Computed values

r²SCAN+rVV10 gives the reaction SiCl3* → SiCl2* + Cl* (further dissociation; following Si2Cl6 → SiCl3* + SiCl3*; the grafted Si is bonded to one O of the surface; SiCl3 = trichlorosilyl) on clean (1̄11) facet of monoclinic ZrO₂ (1.33 nm² simulation cell) (remark: the saddle covers only part of the step) a transition-state interatomic distance of the Cl–Zr bond made in the reaction of 4.30 angstrom, a transition-state interatomic distance of the Si–O bond made in the reaction of 2.14 angstrom, a d(Si–Cl) at the TS (bond cleaved) of 2.13 angstrom and a lower bound on ν‡ (imaginary mode, absolute value) of 190 cm⁻¹.

r²SCAN+rVV10 gives the ligand transfer F* + AlCl(CH3)2 → Cl* + AlF(CH3)2, which hands Cl to a top Zr atom (originally bonded to 6 F) on amorphous ZrF₄ (a-ZrF₄) (in-plane supercell area: 1.39 nm2) (remark: one site of one small amorphous model) a r(Cl-Zr) at the TS, bond formed of 2.39 angstrom, a r(Al-F) at the TS, bond formed of 1.75 angstrom, a r(Al-Cl) at the TS, bond broken of 3.17 angstrom, a r(F-Zr) at the TS, bond broken of 2.18 angstrom and a lower bound on the imaginary-mode wavenumber of the transition state of 75 cm⁻¹.